Computed values

Formula  Symmetry  Theory  Magnetic moment per atom [μB per atom]
Hf2N2Te  P-3m1  r2SCAN+rVV10  0.00